DFT results

* Co3NbO8 (Cc): r2SCAN+U splitting between the top valence band and the next same-spin band 0.04 eV
* intermetallic Fe2Pd9Cu (P4/mmm): r2SCAN V_zz(Fe) -0.27 ×10²¹ V/m², Fe quadrupolar asymmetry parameter η_Q 0.00, V_zz(Cu) 0.48 ×10²¹ V/m², Cu quadrupolar asymmetry parameter η_Q 0.00, absolute value of the nuclear quadrupole coupling constant of copper 2.55 MHz, highest Cu NQR frequency 1.27 MHz
* Hf2NiZn3 (Pmm2): r2SCAN nearest-neighbour spacing d(Zn–Zn) 2.42 Å, minimum nickel–zinc bond distance d_min 2.43 Å, minimum hafnium–nickel bond distance d_min 2.74 Å, minimum hafnium–zinc bond distance d_min 2.77 Å
* Ba4SrMg5 (P4/mmm): r2SCAN barium 5p occupation number per atom 6.0, occupied Ba 5p band centre relative to E_F -14.24 eV